PET-OMat-S (machine-learned potential) predicts that Ga<sub>2</sub>Al<sub>3</sub>P<sub>3</sub>As<sub>2</sub> (space group R3m) (-1.5% (0001) biaxial strain) has a mean atomic volume of 21.4 A^3/atom. LDA predicts that NbSe<sub>2</sub>Br<sub>2</sub> (space group C2/m) (+3.6% (001) biaxial strain) (remark: doubtful) has a hole conductivity effective mass (directional harmonic mean) of 1.420 mₑ.